With r2SCAN+rVV10, we obtain for a surface F atom (bonded to Al; 0.1 Å below the adsorbate-free surface's top heavy atom; one of 5 alike) beside intact adsorbed pyridine on AlN(0001), with three F for every four top Al atoms (coverage 1.00 per nm²) (remark: the slab has an unscreened polarization field; a bond of the surface opens) a bonded F–Al distance of 1.66 Å.
Calculations on an F atom (bonded to Al of the surface) of the adsorbed product of the step WF6 → WF5* + F* on adsorbate-free Al (111) facet (0.91 nm⁻² coverage) with r2SCAN+rVV10 (remark: the product may have lower forms) yield a r(F_ads–Al_surf) of 1.68 Å and a height z (z = 0 at the top heavy atom of the adsorbate-free surface) of 1.9 Å.